Calculated properties

| compound | theory | defect formation energy relative to the atom in c-Si [eV] | energy difference for the hop (final minus initial) [eV] |
|---|---|---|---|
| P migration along O-Si⁴⁺-O at the Si(110)/SiO2 interface under +2.4% strain (model C, around site 5, Si-O-Si angles 129° and 154°) | PET-MAD (a learned potential) | 3.74 | -0.700 |